At the HSE level, the point defect B_i (q = 0) in Ti6Ga2N (P4/mmm) (36-atom simulation cell) shows a N(E) within ~0.4 eV of E_F of 0.631 states/eV per atom.